DFT results

## GaAs, complex of a Ga-on-As antisite defect and a H interstitial defect (Ga_{As}–H_{i}), charge 0, spin 1/2, about Cs symmetry, nucleus: As with 4 Ga at 2.43 to 2.46 Å, 3.87 Å from the atom with the most spin
DD-PBE0 on HSE06 geometries results
quadrupole coupling eQVzz/h of ⁷⁵As: 16.4 MHz
net spin on the atom (in its Voronoi cell): 0.059 electrons